Computed values

Calculations on TeS2 in R-3m with HSE06, on the structure from r²SCAN+D4, of the electrons alone, at long wavelengths yield a HSE06 birefringence of 1.707 and a n_HSE06 of 3.694. With r²SCAN+U, we obtain for IrV(BO3)2 in R-3 an enthalpy of formation of -2.2 eV/atom. With r²SCAN+rVV10, we obtain for Sr3Bi2O in Pbam a volume of 30 Å3/atom. With G₀W₀@r²SCAN, with spin-orbit coupling where it matters, averaged at 300 K, over all directions, we obtain for RbNbS2 in P-6m2 (start: r²SCAN, carriers: holes) a direction-averaged hole mass from G0W0 of 0.64 m_e. With DFT (r2SCAN), we obtain for BaMg2Bi2 in P-3m1 a theoretical density of 5.85 g/cc, an energy above the lowest-energy combination of other phases of -101 meV/atom and a cohesive energy of 2.80 eV/atom. When BaMg2Bi2 (P-3m1) is measured, the density is 5.95 g/cm³ (Al2CaSi2 type, X-ray density). With BSE on r²SCAN, we obtain for AlNOF4 in P4bm an O K-edge XLD of 15.33 Mb and a BSE depth of the lowest-energy O K-edge XAS peak below the CBM of 6.2 eV. Calculations on Ge3SiO8 in Pmmm (temperature: 300) with DFT (r2SCAN) yield a c-axis lattice thermal conductivity at room temperature from the Boltzmann transport equation with r2SCAN of 52.62 W m-1 K-1. With hybrid DFT (HSE06), we obtain for Y3O2NS in P6_3/mmc a volume of 17 Å3/atom.